First-principles data

tetragonal YNi₂Zn₂ [I4/mmm, #139]; LDA; net magnetization: 0.0 μ_B/atom
cubic Eu₃BiN [Pm3̄m, #221]; PBE; density: 8.70 g/cm^3; crystal binding energy relative to isolated atoms: 3.71 eV/atom; D(E_F): 0.82 per eV per atom
RbNa(N3)2 [C2/c]; r2SCAN; cell volume per atom: 18 Å³/atom
hexagonal Hf₄Al₃ [P6/mmm, #191]; r2SCAN; cell volume per atom: 19 Å³/atom